First-principles data

According to OFR2, platinum replacing mercury in β-mercury sulfide [F4̄3m, cubic] (1 in 16) (remark: doubtful: the moment doesn't fit the electron count, so bands are partly filled on this k-mesh) has a net spin moment of the cell of 0.962 μB and a largest spin moment on one atom of 0.392 μB. At the r²SCAN level, the (100) face of PRuSr [P4/nmm, tetragonal] (8.0 Å film) shows a density of states within about 0.2 eV of the Fermi level of 0.750 states/eV per atom.